gas-phase DEA reaction TaOBr₂ + e⁻ → TaOBr⁻ + Br
functional: ωB97M-V//ωB97X-D3(BJ)
remark: not checked against measurements; includes a large, rough spin-orbit shift
0 K thermochemical threshold energy: 2.57 eV

H⁻ + LuH⁺ ion-pair channel of gas-phase LuH₂ under electron impact
functional: CCSD(T)//ωB97X-D3(BJ)
remark: not checked against measurements
0 K thermochemical threshold energy: 8.17 eV